Computed values

At the r²SCAN level, WPd2Cu (#123) shows a density of states at the Fermi energy including spin-orbit interaction of 0.47 per eV per atom.

At the r²SCAN level, Ti6RuSb2 (#189) shows a density of states at the Fermi energy including spin-orbit interaction of 0.81 per eV per atom.

According to r²SCAN+rVV10, Ta2NbS6 (#12) has a density of states at the Fermi energy including spin-orbit interaction of 0.39 per eV per atom and a spin-orbit-corrected cohesive energy E_coh of 5.72 eV/atom.

At the r²SCAN level, Hf4Al11Si (#47) shows a density of states at the Fermi energy including spin-orbit interaction of 0.31 per eV per atom and a spin-orbit-corrected cohesive energy E_coh of 4.68 eV/atom.

According to r²SCAN, PtZr6N4 (#63) has a density of states at the Fermi energy including spin-orbit interaction of 0.38 per eV per atom and a spin-orbit-corrected cohesive energy E_coh of 6.92 eV/atom.

According to r²SCAN, Ni2PdPt6 (#12) has a density of states at the Fermi energy including spin-orbit interaction of 0.79 per eV per atom.

At the r²SCAN level, Th2RuPt3Si4 (P-4m2) shows a density of states at the Fermi energy including spin-orbit interaction of 0.31 per eV per atom.

According to r²SCAN+rVV10, Ca4ScTe5 (#139) has a density of states at the Fermi energy including spin-orbit interaction of 0.26 per eV per atom.